## YInGa2 (space group No. 123)
r2SCAN meta-GGA results
main component Vzz of the EFG tensor at Y: -1.84 ×10²¹ V/m²
Y-site field-gradient asymmetry parameter: 0.00
main component Vzz of the EFG tensor at In: 10.6 ×10²¹ V/m²
In-site field-gradient asymmetry parameter: 0.00
abs(CQ) for In: 198 MHz
highest In NQR frequency: 33.1 MHz

## Sc9In3N2 (space group No. 164)
r2SCAN meta-GGA results
remark: metallic, and in good metals electrons carry most of the heat
bulk-to-shear modulus ratio: 1.61
longitudinal acoustic velocity: 5.89 km s⁻¹
transverse sound velocity: 3.43 km s⁻¹
Debye sound velocity vD: 3.81 km s⁻¹
Debye temp.: 422 K
theoretical minimum κL: 0.99 W m-1 K-1

## Mo5Sb4 (space group No. 87)
r2SCAN meta-GGA results
ΔEf: 0.1 eV per atom

## C15H15Cl2N5OPd (space group No. 2)
r2SCAN+rVV10 results
ΔEf: -0.1 eV per atom

## Ti3NiRh2Ga3 (space group No. 189)
r2SCAN meta-GGA results
mean Bader charge on titanium atoms: 1.44 e
mean Bader charge on nickel atoms: -0.86 e
mean Bader charge on rhodium atoms: -1.53 e
mean Bader charge on gallium atoms: -0.14 e

## CsZnInAs2 (space group C2/m)
r2SCAN+rVV10 results
E above hull: 3 meV per atom
cohesion energy: 2.73 eV per atom
calculated density: 5.11 g/cm³

## TaRhPd (space group No. 107)
r2SCAN meta-GGA results
position of the reflectivity dip: 610 nm
reflectivity at the dip: 43 %

## Ta4Fe7Si6 (space group No. 229)
r2SCAN meta-GGA results
max. atomic-sphere spin moment ms: 1.57 Bohr magnetons
energy of the lowest competing magnetic order relative to the lowest altermagnetic order: -39 meV per magnetic atom